Calculated properties

According to transition-state theory on HSE06-D3(BJ)//r²SCAN+rVV10 with a CCSD(T) cluster correction, the etch step (*N)2(*NH)Si(OCH3) + HF(g) + H2O(g) → (*N)2SiF(OCH3)···*NH2 + H2O(g) (HF adding across the Si-N back bond (to *NH), with H2O as the proton's relay) on β-Si3N4(0001) with 6.0 NH2 and 6.0 NH per nm² (1.50 nm² cell) (remark: r2SCAN+rVV10 missed its lab check on barriers; the products lie above the transition state) has a common logarithm of the rate coefficient in s⁻¹ for crossing the barrier from the adsorbed state at 25 °C of -12.0, a common logarithm of the rate coefficient in s⁻¹ for crossing the barrier from the adsorbed state at 250 °C of -1.5 and a common logarithm of the rate coefficient in s⁻¹ for crossing the barrier from the adsorbed state at 600 °C of 4.1.